First-principles data

pristine platinum (111) substrate, surface Pt atom (bonded to 9 Pt, and to Cl of the adsorbate; level with the adsorbate-free surface's top heavy atom; one of 4 alike) beside the adsorbed product of the step AlCl3 → AlCl2* + Cl*, surface coverage 0.94 nm⁻² / r2SCAN on r2SCAN+rVV10 geometries (remark: the program warned about the relaxation's electronic state; the product may have lower forms) / Bader charge on Pt in the ground state: 0.05 e / QTAIM charge of Pt in the presence of the core hole, including the hole's charge: 0.10 e / range of initial-state Pt 4f7/2 core-level shifts among like atoms (max − min): 0.05 eV
interstitial Pt in a-SiN:H with 20 at.% H, q = +4, average of the lowest-energy sites of the cells / DFT-r2SCAN (remark: the glass is a bond-switching model; charge or spin leaves the guest in some cells; the guest binds to a flaw of the glass in some cells) / net atomic charge of Pt from Bader analysis: 0.19 e / spin moment of the whole cell (N↑ − N↓): 0.0 μ_B